| Compound | Space group | Case | Theory | Remark | Result |
|---|---|---|---|---|---|
| p(2×2) asymmetric-dimer model of clean Si(100) | - | one impact of a neutral 25 eV F atom, launched straight down at a 0 K slab, toward a spot 0.1 Å from the highest Si atom, on a line 0.10 Å from a top Si and 1.82 Å from another Si 1.4 Å below the top | PBEsol on r2SCAN geometries | not checked against measurements; the pseudopotentials make the closest collision's repulsion too low; the slab is thin for this impact; an atom too slow to escape was removed all the same; not converged with the k-mesh; one trajectory, not a mean | ΔE from the pre-impact slab and free projectile to the relaxed slab and everything that left it, at rest 4.10 eV |
| zinc-blende AlAs | F-43m | vacancy of As next to interstitial H, charge -1, Cs symmetry, local vibrational mode: the 4th highest of 5, mostly of atoms other than the defect's H, in a phonon gap | r²SCAN | - | mode kinetic energy fraction on Al at 1.64 Å from the defect's H 0.47; mode kinetic energy fraction on Al at 1.87 Å from the defect's H 0.12; kinetic energy fraction of the mode localized on an Al atom near the defect 0.06; proportion of the vibrational mode's kinetic energy localised on the hydrogen of the defect 0.04 |
| a Si dangling bond (backed by three Si) near the interface of SiO2 on Si(001) (model 3) | - | 0.8 Å into the Si from interface 2, total charge 0, reaction: Si• + H2O → Si-OH + H | HSE06 + transition-state theory with a kT/h prefactor | one path at one site in one model; the bonds that change differ from those named; the released atom ends up bonded, not free; the products have a lower arrangement; not checked against measurements | base-10 logarithm of the reverse rate constant (s⁻¹) including zero-point energy at 125 °C 2.3; base-10 logarithm of the reverse rate constant (s⁻¹) including zero-point energy at 400 °C 6.8 |
| Ti5Si3 | P63/mcm | Zr migration by the vacancy mechanism, on Ti's site, paired with a vacancy of Ti | PBEsol on r2SCAN geometries | not checked against measurements; a structure wasn't relaxed in its final electronic state; activation energies built on it missed their lab check | Em along [001] 2.90 eV; upper-bound activation energy for migration in three dimensions 3.72 eV; E_saddle,max (solute hops) − E_min (solute–vacancy pair) 2.63 eV |
| W on Zn's site near the interface of amorphous Al2O3 on amorphous InGaZn4O7 | - | 6.9 Å into the amorphous InGaZn4O7 from interface 1 | TASK | one site in one model; shallow levels aren't counted | Fermi-level-independent charge state in the band gap of amorphous InGaZn₄O₇ 4 e |
| amorphous Ga-Zn oxide (Ga:Zn = 2:1) | - | Zn atom (neighbours O at 1.97, 1.97, 2.10 and 2.10 Å; nearest metal Ga at 2.84 Å; 3.76 Å from the defect) at an O vacancy holding one H (charge 0; as H on metal; the missing O was bonded to 2 Ga and 1 Zn; nearest metals Zn at 1.7 Å, Ga at 1.8 Å, Ga at 2.2 Å, Zn at 3.8 Å and Zn at 3.8 Å) | r²SCAN | not checked against measurements; a learned potential made the glass; the structure isn't a minimum in HSE06; it may ionize in a larger cell; the isotropic part lacks core polarization; this form is never the stable one in HSE06 | isotropic ⁶⁷Zn hyperfine coupling constant 28.1 MHz; ⁶⁷Zn hyperfine principal value (smallest in magnitude) 26.8 MHz; principal value of A(⁶⁷Zn) with the second-largest magnitude 27.5 MHz; principal ⁶⁷Zn hyperfine coupling constant of largest magnitude 29.9 MHz |
| zinc blende SiGe | - | defect pair of P on the Ge site and Sb on the Si site (P_Ge–Sb_Si), an ordered alloy, charge +1, spin 1/2, about C3v symmetry, nucleus: Si with 4 Ge at 2.40 Å, 5.83 Å from the atom with the most spin, mean of 3 alike | HSE | the isotropic part lacks core polarization | isotropic hyperfine constant a(²⁹Si) -23.4 MHz; b(²⁹Si) (A∥ = a + 2b) -1.10 MHz |
| 4H-silicon carbide | - | defect pair of Mg on the Si site and P on the C site (Mg_Si–P_C), 4H polytype, charge +1, nearly C3v symmetry, local vibrational mode: the 2nd highest of 3, mostly of atoms other than the defect's Mg, in a phonon gap | r²SCAN | its lab check passed, but had no case like this; the ground state's spin is unsure | isotopic shift Δω in the harmonic approximation (¹³C relative to ¹²C at a site 2.48 Å from the Mg of the defect) -11.9 1/cm |
| OsAl | Pm3̄m, no. 221 | free-standing (110) slab, 1.48 nm thick,, decomposed using atomic-sphere projections, conduction along [001] at 300 K, film of 7 atomic planes | r²SCAN | - | fraction of the ballistic conductance carried by layer 1 from the top (Al/Os) 16.2 %; fraction of the ballistic conductance carried by layer 2 from the top (Al/Os) 14.8 %; fraction of the ballistic conductance carried by layer 3 from the top (Al/Os) 12.5 %; fraction of the ballistic conductance carried by layer 4 from the top (Al/Os) 12.9 % |
| an extra Co atom in amorphous silicon oxycarbide with 9% C and no H | - | charge +1, Fermi level at mid-gap, mean over cells' lowest sites | PBEsol on r2SCAN geometries | not checked against measurements; the glass is a bond-switching model | solution energy referenced to bulk Co 3.38 eV; solution energy relative to an isolated Co atom -2.44 eV |
| Al(CH₃)₃ on Ru(0001) with 9.8 preadsorbed O atoms per nm² | - | slab cell with a surface area of 1.02 nm² | r2SCAN+rVV10//rev-vdW-DF2 | the same calculation in rev-vdW-DF2 missed its lab check on clean surfaces; an adsorbed state may be short-lived | binding energy to the surface (negative if bound) -1.92 eV; change in adsorption energy relative to the clean surface (positive = weaker binding) 0.42 eV |
| β-Si₃N₄(0001) with surface densities of 6.0 nm⁻² for NH₂ and 6.0 nm⁻² for NH | - | band of the rock of NH2 bonded to Si (the higher in wavenumber of 2 such; 2 modes per cell) at the reacting site after the step Ru(chd)(CO)3 → Ru(chd)(CO)2* + CO (chd = 1,3-cyclohexadiene), 1.5 nm² per periodic cell | r2SCAN+rVV10 | such values missed their lab check in r2SCAN+rVV10; the product may have lower forms; less sure, as it couples to atoms that were held | intensity-weighted centroid of the harmonic frequencies 884 1/cm; vibrational wavenumber in the harmonic approximation with hydrogen exchanged for deuterium 714 1/cm |
| bare Cu(110) slab | - | surface Cu atom (bonded to 7 Cu, and to Cl of the adsorbate; 0.1 Å above the adsorbate-free surface's top heavy atom; one of 2 alike) beside the adsorbed product of the step MoO2Cl2 → MoO2Cl* + Cl*, coverage = 0.93/nm2 | r2SCAN ΔSCF on r2SCAN+rVV10 geometries | its lab check passed, but had no case like this; not fully relaxed in its magnetic state; the product may have lower forms | EB(Cu 2p3/2) (EF = 0, calibrated to one experimental line) 932.40 eV; XPS chemical shift of Cu 2p3/2 from the substrate component -0.40 eV; Cu 2p3/2 XPS shift due to initial-state effects, measured from the substrate's own peak -0.56 eV; final-state (screening) contribution to the Cu 2p3/2 binding energy shift from the substrate line 0.16 eV |
| NiSi | Pnma | free-standing 1.11 nm thick (001) film, 16 atomic layers, both faces Si-terminated and cut 0.59 Å above the next Ni layer, with 5.9 F atoms/nm² adsorbed in an ordered layer on the top face | r²SCAN | - | F height above the topmost atom of the film 1.57 Å; shortest F–Si adsorbate–substrate distance 1.61 Å |
| iridium monosilicide | Pnma, no. 62 | Ti diffusion by exchange with a vacancy, at an Ir lattice site with a paired Ir vacancy, cell axes ordered b < a < c | RPBE on r2SCAN geometries | the same calculation in r2SCAN missed its lab check; an upper bound | activation energy of diffusion at a fixed vacancy concentration 2.74 eV |
| diamond-cubic Ge | Fd-3m | interstitial P, charge -1, no free-carrier scattering, 1e20 defects/cm³ | PBEsol (partly with r2SCAN force constants) + T-matrix and Boltzmann transport | the same calculation in r2SCAN missed its lab check on dopants that give free carriers; rough, as its electronic state depends on the k-points; the host's gap nearly or wholly closes in this functional; rough, as an atom is too loosely held to be harmonic; sensitive to a small gap between the defect's levels | lattice contribution to thermal conductivity at 300 K including boundary scattering with Lb = 20 nm 5.28 W/m·K; lattice contribution to thermal conductivity at 300 K including boundary scattering with Lb = 100 nm 8.88 W/m·K; lattice contribution to thermal conductivity at 300 K including boundary scattering with Lb = 1000 nm 12.7 W/m·K |
| non-crystalline In-Ga oxide of metal composition In:Ga = 1:1 | - | O atom (neighbours Ga at 1.91 Å (which has 5 O), In at 2.09 Å (6 O), In at 2.11 Å (5 O)), no defects, quench #5, broadening = 1 eV, energy calibrated to expt. ZnO peak | r2SCAN with a full core hole | not checked against measurements; a learned potential made the glass | O K-edge σ_abs at peak 1 of 2 1.09 Mb; oxygen K-edge photoabsorption cross section at peak 2 of 2 0.91 Mb |
| bixbyite In₂O₃ exposing an adsorbate-free (111) plane | - | C atom (bonded to H, O and 2 C) of intact adsorbed iPrOH, coverage = 0.56/nm2 | r2SCAN on r2SCAN+rVV10 geometries | - | ground-state QTAIM charge of C 0.54 e; net Bader charge of the core-ionized carbon atom, core-hole charge included -0.58 e; gain in QTAIM electron population of the adsorbate due to the core hole (exaggerates the charge transfer) 0.14 |
| non-crystalline In-Zn oxide of metal composition In:Zn = 1:2 | - | In atom (bonded to 6 O at 2.13 to 2.42 Å), defect-free, melt-quenched sample 7 | r²SCAN | such values missed their lab check, which had only other elements; a learned potential made the glass; the sign means little, as η is near 1 | quadrupole coupling constant C_Q of ¹¹⁵In -176 MHz; asymmetry parameter η of the electric field gradient tensor 0.91 |
| Fe_6/ML-MoTe₂ (ML = monolayer) | - | lowest-lying isomer found, unreacted with the support | GGA-PBEsol | the same calculation in r2SCAN+rVV10 missed its lab check; a larger cell may hold a lower, longer shape; rests on an intact structure that is metastable against reacting with the surface | E_frag (4 + 2 atoms, fragments adsorbed) 1.91 eV; E_frag (3 + 3 atoms, fragments adsorbed) 0.55 eV |
| Ta4N3 | I4/mmm | interstitial Re, vacancy-ordered rock-salt structure | r²SCAN | - | net Bader charge of rhenium -0.67 e; Re site moment, m(Re) 0 μ_B; defect relaxation volume 19.0 Å3; shortest rhenium-nitrogen distance 2.33 Å; shortest rhenium-tantalum distance 2.38 Å |
| Ir(acac)3* ⟶ Ir(CH₃C(O)CC(CH₃)O)(acac)2* + H* over Ir(111) at a precoverage of 23.0 B nm⁻² | - | 1.61 nm² cell, acac: acetylacetonate | harmonic transition-state theory on RPBE//rev-vdW-DF2 | the layer has a lower arrangement that the search missed; the barrier may be too high, as the path starts above the reactants' lowest state; the search may have missed a lower arrangement of the layer; may be too fast, as any rise to the separated fragments isn't counted | 200 °C forward rate constant, log10(k/s⁻¹) -13.6; 300 °C forward rate constant, log10(k/s⁻¹) -9.2; 400 °C forward rate constant, log10(k/s⁻¹) -6.0; log10 of the probability of reaction per surface impingement from the gas at 300 °C -27.7 |
| InSb (F-43m) at a substitutional Bi doping level of 4.5×10²⁰ cm⁻³ (Sb-site dopant fraction x = 3.12%) | - | ordered neutral dopants, r2SCAN+rVV10 lattice parameters of the pristine host, spin-orbit coupling neglected | HSE06 on r2SCAN geometries | not checked against measurements | host-core-aligned shift of the valence band maximum (VBM) with doping 0.016 eV; unfolded spectral weight of the valence band maximum 100 %; Bi character of the VBM 2.6 %; ΔE_CBM (doped minus undoped, host cores aligned) -0.027 eV; unfolded spectral weight of the conduction band minimum 99 %; Bi character at the bottom of the conduction band 1.5 % |
| bare cubic TaN(100), distorted | - | C atom (bonded to 2 H, N and C; one of 4 alike) of intact adsorbed SiH2(NEt2)2, coverage 0.65 per nm² | PBEsol ΔSCF on r2SCAN+rVV10 geometries | its lab check passed, but had no case like this; the thin slab distorts; the surface is metastable, as it has a lower form; the slab is probably too thin, so it may be 0.4 eV off; the hole is probably overscreened in this small cell | EB(C 1s) (EF = 0, calibrated to one experimental line) 286.67 eV |